Simulation summary

crystal  space group  theory  calculated electronic band gap Eg with SOC included [eV]
ZrPtAuIn  F-43m  r2SCAN  0.00